Pd2PtHf (100) (I4/mmm), film thickness 7.9 Å by HSE06 (remark: doubtful: it includes the strain energy of another functional's geometry) -> surface energy 1.97 J/m²
Al3TiPt (P3m1) by LAK -> density of states within about 0.4 eV of the Fermi level 0.587 states/eV per atom
RuMoHf2 (110) (P4/mmm), film thickness 4.6 Å by r2SCAN -> density of states within about 0.2 eV of the Fermi level 1.036 states/eV per atom
ordered Hf0.5Zr0.5SnS4 (C2/m) by DSH+SOC -> calculated widest gap near the Fermi level 1.452 eV, calculated gap between filled and empty levels 1.452 eV
tavorite VPO4F, neutral vanadium vacancy defect (Va_V), supercell of 28 atoms by r2SCAN -> net spin moment of the cell 1 μB, largest spin moment on one atom 0.274 μB
ordered Pb2SnSe1.5Te1.5 (P1), neutral Pb vacancy defect (Vac_Pb) (site 4 of 4), relative to the pure elements, supercell of 24 atoms by HSE06 (remark: doubtful: it includes the strain energy of another functional's geometry) -> formation energy 1.55 eV
Al7Ni4Co3 (Pm), neutral Co antisite on the Ni site (Co_Ni) (site 1 of 4), supercell of 28 atoms by HSE06 (remark: doubtful: the cells may be in different spin or electronic states, so their differences needn't come from the stated change) -> density of states within about 0.4 eV of the Fermi level 0.219 states/eV per atom
BiI2Br (P1) by PBEsol+D3 -> electron effective mass 0.60 electron masses